At the r²SCAN level, a Zn atom (bonded to 4 O at 1.92 to 2.00 Å) in amorphous In-Ga-Zn-O (In:Ga:Zn = 2:1:3) (quenched sample no. 7, free of defects) (remark: such values missed their lab check; a learned potential made the glass) shows a ⁶⁷Zn quadrupolar coupling constant C_Q of -12.6 MHz and a quadrupole asymmetry parameter η of 0.84.

At the HSE06 on r2SCAN geometries level, a Zn atom (bonded to 4 O; 3.99 Å from the defect) (the higher in coupling of 2 such) at interstitial H (charge -1; as H on metal; nearest metals Ga at 1.6 Å, In at 2.2 Å, Zn at 2.6 Å, Zn at 2.7 Å and Ga at 3.6 Å) in amorphous In-Ga-Zn-O (In:Ga:Zn = 1:1:2) (remark: such values missed their lab check; a learned potential made the glass; usually not the lowest form at this charge; includes a lasting rearrangement of the glass; the sign means little, as η is near 1) shows a ⁶⁷Zn quadrupolar coupling constant C_Q of -16.2 MHz.